First-principles data

crystal	case	functional	remark	activation barrier from the separately adsorbed reactants [eV]
reaction Ir(C2H4)2(acac)* + H* → Ir(C2H4)2* + Hacac* on Ir(211)	Hacac: acetylacetone (enol), acac: acetylacetonate	RPBE//rev-vdW-DF2	DFT didn't follow the whole path	0.65
reaction H$_{2}$* + Cl* → HCl* + H* on Al-terminated NiAl(100)	-	rev-vdW-DF2	this method missed its lab check; only an estimate, as no saddle converged; a reactant or product has no intact minimum	1.53